First-principles data

compound; system; theory; remark; binding energy of the complex (Ca_Hf× + Ti_Hf• ⇌ (Ca_Hf–Ti_Hf)•, positive = bound) [eV]
monoclinic HfO₂; pair made of a calcium-on-hafnium substitution and a titanium-on-hafnium substitution (Ca_Hf–Ti_Hf); PBE0; "the host may rearrange around Ca_Hf–Ti_Hf(+1); the host may rearrange around Ca_Hf(0)"; 0.53